First-principles data

Q: What does DFT (r2SCAN) give for a Ga atom (neighbours O at 1.84, 1.88 and 1.90 Å; H at 1.51 Å; nearest metal In at 2.85 Å; 1.51 Å from the defect) at an O vacancy holding one H (charge -1; as H on metal; the missing O was bonded to 1 In and 2 Ga; nearest metals Ga at 1.7 Å, Ga at 1.9 Å, In at 2.2 Å, In at 3.2 Å and Ga at 3.5 Å) in amorphous oxide of In and Ga in the atomic ratio 1:2 (remark: not checked against measurements; a learned potential made the glass; the structure isn't a minimum in HSE06; metals trap two of the electrons, and in HSE06 such forms are almost never as stable as charge +1; without the cell's charged background, about 0.2 eV higher per unit of positive charge; with the core hole its sign may differ)?
A: The initial-state chemical shift of the Ga 1s binding energy from its mean in the defect-free film is -0.22 eV and the initial-state Ga 1s core-level shift (CLS) from the same atom's binding energy in the pristine structure is -0.08 eV.

Task: estimate the rev-vdW-DF2 result for an ordered monolayer of the alcohol C10H5F17O (R-OH → RO* + H*, R = 1H,1H,2H,2H-perfluorodecyl, H* on a surface anion) on Al2O3(1-102) (α phase, clean surface) (1-molecule cell, 2.05 molecules/nm²) (remark: this kind of calculation missed its lab check; such tilts were far too large).
Answer: angle between the chain axis and the surface normal 60 degrees

Q: What does PBEsol on HSE06 geometries give for F on O's site next to Ti on Zr's site in monoclinic ZrO2 (P21/c) (charge -1, spin 1, on the O site with 3 Zr at a mean 2.09 Å, about C1 symmetry, nucleus: O with 3 Zr at 2.12 to 2.20 Å and 1 Ti at 2.24 Å, 2.24 Å from the atom with the most spin)?
A: The ¹⁷O A_iso is 2.57 MHz, the axial component of the ¹⁷O hyperfine tensor, (A∥ − A_iso)/2 is -1.06 MHz, the e²qQ/h for ¹⁷O is -0.75 MHz and the integrated spin magnetization in the atom's Voronoi volume is 0.036 electrons.

Q: What does r2SCAN+rVV10 give for the band of the bend of SiH bonded to two Ge and Si (4 modes per cell) at the reacting site before the step H* + H* → H2(g) (at the two atoms of one dimer (Si-H and Si-H)) on otherwise clean Si0.25Ge0.75(001)-2×1 (cell area 2.5 nm²)?
A: The intensity-weighted mean harmonic frequency is 613 cm⁻¹ and the harmonic frequency with H replaced by D is 450 cm⁻¹.

Q: What does harmonic transition-state theory on r2SCAN+rVV10//rev-vdW-DF2 give for Ru(dmbd)(CO)3* → Ru(CH3C(CH2)C(CH2)CH2)(CO)3* + H* on Ru(10-15) with 5.9 NH nm⁻² preadsorbed (1.69 nm² cell, dmbd: 2,3-dimethylbutadiene) (remark: the same calculation in rev-vdW-DF2 missed its lab check on clean surfaces' barriers; the layer rearranges into a higher form than its reference, and a lower one may exist; an adsorbed state may be short-lived; the barrier may be far too high, as the path may not begin at the reactant's lowest pose; the search may have missed a lower arrangement of the layer; may be too fast, as any rise to the separated fragments isn't counted; further bonds break past the saddle)?
A: The base-10 logarithm of the forward reaction rate constant in s⁻¹ at 200 °C is 10.8, the base-10 logarithm of the forward reaction rate constant in s⁻¹ at 300 °C is 11.1 and the base-10 logarithm of the forward reaction rate constant in s⁻¹ at 400 °C is 11.4.

Q: What does DFT (PBEsol) give for the layered Ruddlesden-Popper perovskite Sr4Hf3O10 ((001)-oriented film under -2% biaxial strain, space group P21/c, axes of the ideal Ruddlesden-Popper cell with a ≤ b) (remark: the same calculation in r2SCAN+rVV10 missed its lab check; the Ruddlesden-Popper cell can't hold tilts that may lower it; r2SCAN+rVV10 missed a lab check of how strain shifts anatase's soft mode)?
A: The soft-mode frequency along the a axis is 102 cm⁻¹, the soft-mode frequency along the b axis is 102 cm⁻¹, the soft-mode frequency (E ∥ c) is 232 cm⁻¹, the soft-mode fraction of the ionic dielectric tensor component ε_ion,aa is 0.23, the fraction of the b-axis ionic permittivity due to the soft mode is 0.23 and the fractional soft-mode contribution to ε_ion along c is 0.11.

Task: estimate the TASK result for an O dangling bond (backed by two Al) near the interface of amorphous Al2O3 on monolayer MoS2 (1.3 Å into the amorphous Al2O3 from interface 1) (remark: one site in one model; one charge is only metastable; the defect moves or rebonds away from this site; the same calculation in HSE06 missed its lab check).
Answer: defect level (0/-1) above the valence band edge of monolayer MoS2 -0.06 eV

Task: estimate the LAK ΔSCF on r2SCAN geometries result for an O atom (bonded to 1 Zr at 2.02 Å and 3 Ti at 2.09 to 2.11 Å; 3.0 Å from the defect's centre; 1.1 Å outside the electrode's outer plane that the polarization points towards) at interstitial N (1.4 Å outside the electrode's outer plane that the polarization points towards) in a stack of o-Hf0.5Zr0.5O2 layer with a TiN(111) electrode on each side (remark: atoms' shifts narrowly missed their lab check; one small model of the interface; the stack's own moments are left out; the oxide's binding energies are probably too high).
Answer: Fermi-level-referenced O 1s binding energy (calibrated with one measured line) 531.24 eV

Task: estimate the r2SCAN+rVV10 result for the reaction Si-H* + AlEt3 → Si-Et* + AlHEt2 (ligand's swap with surface hydrogen) on H:Si(100)-2×1 with both atoms of every dimer singly terminated (1.18 nm² supercell).
Answer: final length of the Si-C bond formed in the reaction 1.90 angstrom

Task: estimate the rev-vdW-DF2//r2SCAN+rVV10 result for the reaction O-H* + (O)2GaMe* → (O)3Ga* + CH4 (later ligand exchange; following O-H* + GaMe3 → O-GaMe2* + CH4 and then O-H* + O-GaMe2* → (O)2GaMe* + CH4; the grafted Ga is bonded to three O of the surface) on (001) surface of monoclinic HfO2, hydroxylated with 7.6 bridging OH per nm² (1.06 nm² supercell) (remark: not checked against measurements; may be largely strain).
Answer: reaction energy ΔE with the products at infinite separation 1.56 eV, E_adsorbed products − E_reactants, before desorption 1.41 eV and desorption energy of the gaseous byproduct 0.14 eV

Q: What does RPBE ΔSCF on r2SCAN+rVV10 geometries give for a Cr atom (bonded to 6 C) of intact adsorbed Cr(CO)6 on pristine molybdenum (110) substrate (coverage = 0.89/nm2) (remark: its lab check passed, but had no case like this; its calibration, in a metal, may not carry over; less sure for a transition metal in a compound)?
A: The Cr 2p3/2 core-level binding energy relative to E_F (calibrated against one experimental peak) is 574.40 eV.

Task: estimate the BEEF-vdW on rescaled rev-vdW-DF2 geometries result for inward hopping of H atoms at the stepped (211) facet of Rh (adsorbed hydrogen at 9.9 atoms per nm² (7 per cell), only the most loosely bound atom below the surface, moving from its most favorable site at most 2.15 Å deep to the most favorable one between 2.15 and 4.3 Å deep) (remark: not checked against measurements).
Answer: overall energy barrier without zero-point correction 0.44 eV